DFT results

When the cubic NaCl (100)/cubic CuBr (100) interface is calculated with r²SCAN+rVV10 with HSE06 band edges, the barrier height for holes going from the film to the substrate is -3.03 eV and the barrier height for electrons going from the substrate to the film is 1.47 eV.

We ran r²SCAN+rVV10 on Fm-3m Xe(100) on F-43m GaSb(100), fit 2 and found that its work of separation is 0.182 J/m², its shortest interatomic distance across the interface is 3.95 Å and its interfacial dipole is -0.347 eV.

We ran r²SCAN+rVV10 with HSE06 band edges on the cubic Li2S (111)/SnSe (100) (Pnma) interface and found that its barrier height for holes going from the film to the substrate is -1.02 eV and its barrier height for electrons going from the substrate to the film is 2.32 eV.

We ran DFT (r2SCAN) on YHSe in P6_3/mmc and found that its total magnetic moment per atom is 0.00 μB/atom.

When F-43m ZnSe(110) on Fm-3m K2Te(110) is calculated with r²SCAN+rVV10 with HSE06 band edges, the barrier height for holes going from the film to the substrate is 0.536 eV and the barrier height for electrons going from the substrate to the film is 0.0964 eV.

We ran r²SCAN+rVV10 with HSE06 band edges on C2/m Ta2Te3(20-1) on Fm-3m KBr(100) (remark: this method failed a lab check: a barrier's change between two metals on one substrate) and found that its electron barrier height is 3.64 eV and its hole barrier height is 1.88 eV.

We ran DFT (r2SCAN) on CuNa7Te2O10 in P-1 and found that its mean atomic volume is 12.2 Å³ per atom.

We ran r²SCAN+rVV10 on cubic CaS (100) deposited on tetragonal LaSF (001), coincidence cell 2 and found that its work of separation is 0.333 J/m², its shortest interatomic distance across the interface is 3.05 Å and its interfacial dipole is -0.447 eV.

We ran r²SCAN+rVV10 with HSE06 band edges on PtSSe on HfS2 and found that its barrier height for electrons going from the bottom layer to the top layer is 0.924 eV.

We ran r²SCAN+rVV10 on cubic Al (111) deposited on tetragonal SrCu2O2 (100) and found that its shortest interatomic distance across the interface is 1.70 Å and its interfacial dipole is 0.431 eV.

When beta-MoB in Cmcm is calculated with DFT (r2SCAN), the total magnetic moment per atom is 0.00 μB/atom.

We ran r²SCAN+rVV10 with HSE06 band edges on the cubic CaS (100)/cubic CoAl2O4 (100) interface and found that its barrier height for holes going from the film to the substrate is 0.454 eV and its barrier height for electrons going from the substrate to the film is -1.24 eV.

We ran r²SCAN+rVV10 on cubic Pd (111) deposited on tetragonal In (110) and found that its work of separation is 3.15 J/m², its shortest interatomic distance across the interface is 2.58 Å and its ΔΦ (film relative to the substrate) is 1.18 eV.

We ran r²SCAN+rVV10 with HSE06 band edges on the cubic SrF2 (111)/tetragonal NdOCl (001) interface, coincidence cell 2 (remark: 4f levels left out) and found that its barrier height for holes going from the film to the substrate is -1.43 eV and its barrier height for electrons going from the substrate to the film is 1.71 eV.

We ran r²SCAN+rVV10 with HSE06 band edges on the trigonal La2O2Se (0001)/InSe (0001) (P6_3/mmc) interface and found that its barrier height for holes going from the film to the substrate is 1.01 eV and its barrier height for electrons going from the substrate to the film is 3.15 eV.

When the InAlP2 (110)/Ti3SiC2 interface is calculated with r²SCAN with HSE06 band edges (remark: this method failed a lab check: a barrier's change between two contacts on one III–V crystal; this method failed a lab check: a barrier's change between two nitrides or other such compounds on Si or Ge), the electron barrier height is 0.800 eV and the hole barrier height is 1.43 eV.

We ran r²SCAN+rVV10 on orthorhombic ZnSiN2 (120) deposited on hexagonal AgAlO2 (11-20) and found that its work of separation is 2.31 J/m², its shortest interatomic distance across the interface is 1.74 Å and its interfacial dipole is 1.36 eV.

We ran r²SCAN+rVV10 on orthorhombic Ag3Sn (001) deposited on tetragonal MgSb2O6 (100) (remark: this method failed a lab check: work of separation) and found that its work of separation is 1.20 J/m².

When rhombohedral PtCoO2 (0001) deposited on cubic Nb3Au (110), coincidence cell 2 is calculated with r²SCAN+rVV10, the work of separation is 6.77 J/m², the shortest interatomic distance across the interface is 2.51 Å and the ΔΦ (film relative to the substrate) is 0.969 eV.

We ran r²SCAN+rVV10 with HSE06 band edges on P-3m1 MgO2H2(0001) on P3221 SiO2(10-10) and found that its barrier height for holes going from the film to the substrate is -0.105 eV and its barrier height for electrons going from the substrate to the film is -1.43 eV.

When orthorhombic PdGe (111) deposited on cubic ZrN (100) is calculated with r²SCAN+rVV10, the work of separation is 2.03 J/m², the shortest interatomic distance across the interface is 2.16 Å and the ΔΦ (film relative to the substrate) is 2.44 eV.

We ran r²SCAN+rVV10 on tetragonal BaTiO3 (110) deposited on monoclinic BiScO3 (010) and found that its work of separation is 1.96 J/m² and its shortest interatomic distance across the interface is 1.94 Å.

When Fm-3m CsF(100) on P63/mmc InGaO3(11-20) is calculated with r²SCAN+rVV10, the work of separation is 0.999 J/m², the shortest interatomic distance across the interface is 1.97 Å and the interfacial dipole is -2.68 eV.

When the cubic MgO (100)/cubic SrZrO3 (110) interface, coincidence cell 2 is calculated with r²SCAN+rVV10 with HSE06 band edges, the barrier height for holes going from the film to the substrate is 0.509 eV and the barrier height for electrons going from the substrate to the film is 2.35 eV.

We ran DFT (r2SCAN) on Cr4ZnSe3S in P-31m (remark: the magnetic order is undecided) and found that its total magnetic moment per atom is 0.00 μB/atom.

We ran r²SCAN+rVV10 on cubic LiF (100) deposited on cubic BaSnO3 (100) and found that its work of separation is 1.34 J/m², its shortest interatomic distance across the interface is 2.11 Å and its interfacial dipole is -0.301 eV.

When cubic Fe (100) deposited on cubic AlSb (100), coincidence cell 2 is calculated with r²SCAN+rVV10 (remark: this method failed a lab check: work of separation), the work of separation is 2.12 J/m².

We ran r²SCAN+rVV10 on cubic Cu (100) deposited on orthorhombic PtGe (001) and found that its work of separation is 2.57 J/m², its shortest interatomic distance across the interface is 2.27 Å and its ΔΦ (film relative to the substrate) is -0.146 eV.

We ran DFT (r2SCAN) on Al4Zn4CdMg3Na4S16 in I-4 and found that its bulk modulus is 57 GPa.

We ran DFT (r2SCAN) on the (120) surface of Tl2Ge2O7 in P21/c and found that its surface formation energy is 0.88 J/m².

When Cc Cu2SiS3(010) on F-43m InP(110) is calculated with r²SCAN+rVV10, the work of separation is 0.639 J/m², the shortest interatomic distance across the interface is 2.18 Å and the interfacial dipole is 0.493 eV.

We ran r²SCAN+rVV10 with HSE06 band edges on the cubic KBr (110)/hexagonal BaAgSb (10-12) interface, coincidence cell 2 and found that its barrier height for holes going from the film to the substrate is -4.07 eV and its barrier height for electrons going from the substrate to the film is 1.09 eV.